Compound  Symmetry  Method  net magnetization [μ_B/atom]
I₂Pb₂Te  P3̄m1  vdW-DF3-opt2  0.00
F₄NbOTl  C2  r2SCAN+rVV10  0.00
LuO₈P₂Rb₃  P3̄m1  r2SCAN meta-GGA  0.00
F₃LiNTa  P1  r2SCAN+D4  0.00